First-principles data

1. gaseous CuF(OH), name: fluoro(hydroxo)copper: ωB97M-V//ωB97X-D3(BJ) Cu 3d component of the MO hosting the attached electron after geometry relaxation of the anion 65 %, O 2p component of the MO hosting the attached electron after geometry relaxation of the anion 19 %, Cu 4s component of the MO hosting the attached electron after geometry relaxation of the anion 8 %, F 2p component of the MO hosting the attached electron after geometry relaxation of the anion 6 %, root-mean-square radius of the excess electron's orbital at the optimized anion geometry 1.2 Å